Within PBEsol on HSE06 geometries, the F_O-V_Zn complex in zincite (ZnO) (charge +1, spin 1, about Cs symmetry, nucleus: Zn with 4 O at 1.94 to 2.00 Å, 2.0 Å from the atom with the most spin, mean of 2 alike) is found to have a quadrupole coupling eQVzz/h of ⁶⁷Zn of 11.4 MHz and a net spin on the atom (in its Voronoi cell) of 0.016 electrons.
A S_O center in InGaZnO4 (space group P2/m) (Ga and Zn ordered in rows, charge +3, spin 1/2, on the O site with 3 In and 1 Zn at a mean 2.12 Å, about C1 symmetry, nucleus: Zn with 3 O at 1.85 to 1.99 Å and 1 S at 2.37 Å, 2.37 Å from the atom with the most spin) was studied in r²SCAN on HSE06 geometries (remark: this charge is never the stable one; the sign means little, as η is near 1), where its quadrupole coupling eQVzz/h of ⁶⁷Zn equals 39.8 MHz.